r2SCAN gives monoclinic Nb₈C₂N (space group C2/m, monoclinic) a mean net atomic charge of Nb from Bader analysis of 0.71 e, a mean net atomic charge of C from Bader analysis of -1.95 e and a mean net atomic charge of N from Bader analysis of -1.80 e.
r2SCAN gives monoclinic AgLiF₂ (space group C2/m, monoclinic) a mean net atomic charge of Li from Bader analysis of 0.92 e, a mean net atomic charge of Ag from Bader analysis of 0.66 e and a mean net atomic charge of F from Bader analysis of -0.79 e.
r²SCAN+rVV10 predicts that hexagonal BiNa₂Rb₄Sb (space group P6̄m2, hexagonal) has a mean net atomic charge of Rb from Bader analysis of 0.67 e, a mean net atomic charge of Na from Bader analysis of 0.75 e, a mean net atomic charge of Bi from Bader analysis of -2.07 e and a mean net atomic charge of Sb from Bader analysis of -2.11 e.
r2SCAN gives triclinic Zr₁₅N₁₆ (space group P1̄, triclinic) a mean net atomic charge of Zr from Bader analysis of 2.05 e and a mean net atomic charge of N from Bader analysis of -1.92 e.